Computed values

formula & space group & system & theory & result & measured \\
\hline
Ir & P63/mmc, No. 194 & (0001) slab, thickness t = 11.1 Å & DFT-HSE06 & electron work function 5.76 eV & Ir (A1 (fcc), Fm-3m): work function = 5.03 eV (thermionic emission) \\
Cu11CaSi & P-1, No. 2 & neutral vacancy on the copper sublattice (VCu) (next to 8 Cu and 2 Si), pure-element reservoirs, 26-atom supercell & DFT-r2SCAN & formation energy 1.02 eV & - \\
FeTi2 & I4/mmm, No. 139 & - & rMS-RPBEl & mean density of states in a window of roughly ±0.2 eV centred on EF 1.097 states/eV per atom; average electron speed at the Fermi level 2.567 10⁵ m/s & - \\
Ni2Cu2Pd4Mn & Imm2, No. 44 & - & DFT-HSE06 & magnetic moment per atom 0.73 μB/atom & - \\